Calculated properties

According to GGA-PBEsol, Fe1 Ge1 O6 Pb1 Ta1 (F-43m) has a total magnetic moment per atom of 0.44 μB per atom. At the PBE0@PBE level, Al2SeS (Pmn21) shows a calculated lowest direct bandgap of 3.118 eV.